Task: estimate the ωB97M-V//r2SCAN+rVV10 result for SiH2Cl2 on InP(100)(2×2) terminated by P dimers carrying one H per dimer (adsorbed as the whole molecule, 0.72 per square nanometre) (remark: not checked against measurements; at best metastable, as a reacted form is lower in r2SCAN+rVV10).
Answer: adsorption energy (negative if bound) -0.61 eV